- LiAu5 (P4/mmm): r²SCAN ΔH_f -0.18 eV atom⁻¹
- TaAsO (P21/c): TM ΔH_f -1.29 eV atom⁻¹
- ZrAg2TeO6 (R3): GGA-PBEsol ΔH_f -1.41 eV atom⁻¹
- BiNa2OF5 (I4mm): LDA (remark: doubtful: it includes the strain energy of another functional's geometry) ΔH_f -2.14 eV atom⁻¹